{"compound": "SF₄ adsorbed on the clean anatase TiO₂(101) surface", "system": "coverage 0.86 per nm², reacted: split into SF3 (on O) and F (on Ti), 1 S-F bond opened", "method": "HSE06-D3//r²SCAN+rVV10", "remark": "not checked against measurements", "reactive adsorption energy from the gas (negative if exothermic) [eV]": -1.10}
{"compound": "polar orthorhombic (Pca21) HfO2 with Sb on 18.8% of the cation sites and compensating vacancies on 4.69% of the O sites", "system": "stress-free, one quasi-random Hf26Sb6O61 cell, single domain, axis 1 the long one and 3 along the polarization as counted from fluorite", "method": "r²SCAN+rVV10", "remark": "not checked against measurements", "piezoelectric constant d33 [pm/V]": -2.2, "piezoelectric constant d31 [pm/V]": -6.3, "piezoelectric constant d32 [pm/V]": -2.8, "piezoelectric constant d15 [pm/V]": -11.1, "piezoelectric constant d24 [pm/V]": 4.6, "piezoelectric constant d33,f of a clamped film (along c) [pm/V]": -4.50}
{"compound": "amorphous InGaZnO4 of low density (5.53 g/cm³)", "system": "O atom (bonded to 2 In and 2 Ga at 1.86 to 2.39 Å), defect-free, quenched sample 6", "method": "HSE06 on r²SCAN geometries", "remark": "such values missed their lab check; a learned potential made the glass", "quadrupole coupling C_Q of ¹⁷O [MHz]": -3.35}
{"compound": "O on N's site in a stack of amorphous HfO2 between TaN(001) electrodes", "system": "4.5 Å inside the electrode from interface 1, at a site bonded to 6 Ta, 8.0×10¹³ per cm²", "method": "HSE06", "remark": "one site in one model", "Bader charge of the O atom [e]": -1.47}
{"compound": "interstitial Mo atom in phosphosilicate glass with P/Si ratio 1/8", "system": "charge state +2, E_F at midgap, averaged over the lowest-energy site of each cell", "method": "HSE06 on r²SCAN geometries", "remark": "not checked against measurements; the glass is a bond-switching model", "solution energy (against a free Mo atom) [eV]": -1.75}
{"compound": "(101) face of α-cristobalite (SiO₂) bearing 4.9 single silanol groups per square nanometer", "system": "reaction O-H* + MoCl5 → O-MoCl4* + HCl, 1.63 nm² slab cell, gas phase at 10 Pa", "method": "transition-state theory on rev-vdW-DF2//r²SCAN+rVV10", "remark": "this method missed its lab check on sticking probabilities; a higher saddle may lie on the way; includes a surface proton's move", "log10 of the rate constant of the reaction from the adsorbed state in s⁻¹ (250 °C)": 12.8}
{"compound": "Dy-doped anatase TiO₂ with 2 Dy substituting for Ti and 1 oxygen vacancy per 16 formula units", "system": "most favorable arrangement found, cell and ions relaxed, space group Pm, axes referred to ideal anatase, a ≤ b", "method": "LDA", "remark": "the same calculation in r2SCAN+rVV10 missed its lab check; the anatase cell is probably only metastable; functionals disagree on whether it's polar; the cell is polar, so this may be a frozen ferroelectric's response", "soft-mode frequency along a [cm-1]": 33, "soft-mode frequency along b [cm-1]": 107, "soft-mode frequency along c [cm-1]": 359, "soft-mode share of the ionic permittivity along a": 0.59, "soft-mode share of the ionic permittivity along b": 0.13, "soft-mode share of the ionic permittivity along c": 0.12}
{"compound": "V_N near the Si₃N₄/GaN interface on the polar faces of GaN", "system": "3.7 Å into amorphous Si₃N₄ from interface 1 (Ga face, (0001), of GaN), site bonded to 3 Si", "method": "HSE06", "remark": "one site in one model; a metastable level; the defect moves or rebonds away from this site; includes a wider rearrangement of the stack; not converged with the cell's size; this method missed its lab check", "vertical level above valence band of GaN (charge 0 to -1) [eV]": 3.28, "relaxation energy after the vertical transition (charge 0 to -1) [eV]": 1.10, "vertical level above valence band of GaN (charge -1 to 0) [eV]": 1.18, "relaxation energy after the vertical transition (charge -1 to 0) [eV]": 1.00, "mass-weighted displacement ΔQ between the charge states (0/-1) [amu^½ Å]": 3.0}
{"compound": "ZrO₂ with the monoclinic P21/c structure and 6.25% cationic substitution by Si", "system": "epitaxial constraint: polar phase (001), biaxial strain 0%, orientation of lowest energy for this phase, 1 SQS, Zr₃₀Si₂O₆₄", "method": "GGA-PBEsol", "remark": "not checked against measurements", "mean static permittivity (at fixed strain)": 19.9, "static permittivity normal to the film (at fixed strain, with its long axis along the film's normal and its twofold axis in the film's plane)": 17.8, "mean optical permittivity": 5.16, "lowest principal static permittivity (at fixed strain)": 17.4, "middle principal static permittivity (at fixed strain)": 19.1, "highest principal static permittivity (at fixed strain)": 23.3}
{"compound": "surface reaction CH₃CHCH₂_ads → CH₃CCH₂_ads + H_ads on RhAl(110), Al/Rh termination", "method": "harmonic transition-state theory on optB88-vdW//rev-vdW-DF2", "remark": "the same calculation in rev-vdW-DF2 missed its lab check on barriers", "log10 of the forward rate constant in s⁻¹ (200 °C)": 3.9, "log10 of the forward rate constant in s⁻¹ (300 °C)": 5.4, "log10 of the forward rate constant in s⁻¹ (400 °C)": 6.5, "log10 of the backward rate constant in s⁻¹ (300 °C, per site at unit coverages)": 8.8, "log10 of the reaction probability per collision from the gas (300 °C)": -3.6}
{"compound": "bare α-Al2O3(0001)", "system": "ordered monolayer of the thiol C11H24OS (R-SH → RS* + H*, R = 11-hydroxyundecyl, H* on a surface anion)", "method": "BEEF-vdW on rev-vdW-DF2 geometries", "remark": "this kind of calculation missed its lab check", "packing density with the lowest energy per molecule (out of 2.56, 3.41 and 5.11) [molecules/nm²]": 3.41}
{"compound": "rhombohedral InP₃", "space_group": "R3̄m, rhombohedral", "system": "r2SCAN-relaxed structure", "method": "HSE06 + Boltzmann transport with a constant relaxation time", "remark": "the same calculation in r2SCAN missed its lab check on Hall coefficients for a constant mean free path; the mean Hall coefficient's sign depends on the scattering that is assumed", "ordinary weak-field Hall coefficient at 295 K (negative if electron-like) (field along a) [×10⁻¹⁰ m³/C]": -106, "ordinary weak-field Hall coefficient at 295 K (negative if electron-like) (field along c) [×10⁻¹⁰ m³/C]": -113, "ordinary weak-field Hall coefficient at 295 K (negative if electron-like) (averaged over directions) [×10⁻¹⁰ m³/C]": -108}